First-principles data

Within DFT (r2SCAN), a He interstitial in Sc5Pd4Pt5ZnSn4 (I-4) is found to have a change of the cell's net moment with one He atom added of 0.00 μB.